CaTi2Bi2O in P4/mmm, tetragonal was studied in r²SCAN, where its calculated energy band gap equals 0.00 eV.

ordered Sn0.5Ge0.5O2 in I-4, tetragonal was studied in HSE06, where its calculated energy band gap equals 4.64 eV.

Within HSE06, Ba5Bi2Te2S6 in P-3m1, trigonal is found to have a calculated energy band gap of 1.11 eV.

Within G0W0 with spin-orbit coupling, Sr3Zr2O7 in Ccce, orthorhombic is found to have a calculated energy band gap of 6.08 eV.

Within HSE06, pyrite-type ZnSe2 in Pa-3 is found to have a calculated energy band gap of 1.67 eV.

strontium metavanadate (SrV2O6) in Pbcn, orthorhombic was studied in HSE06, where its calculated energy band gap equals 3.51 eV.

MgSbF5 in P21/c, monoclinic was studied in HSE06, where its calculated energy band gap equals 5.60 eV.

Within HSE06, ordered CaGe0.5Si0.5N2 in I-42m, tetragonal is found to have a calculated energy band gap of 2.09 eV.

Within r²SCAN, Bi2CdO5 in Pbca, orthorhombic is found to have a calculated energy band gap of 0.81 eV.

Y4Zr3O12 in P-1, triclinic was studied in r²SCAN, where its calculated energy band gap equals 4.71 eV.

Cu5MgO8 in I-4m2, tetragonal was studied in r2SCAN+U, where its calculated energy band gap equals 0.93 eV.

Within r²SCAN, La6Ir2O in P21/c, monoclinic is found to have a calculated energy band gap of 0.00 eV.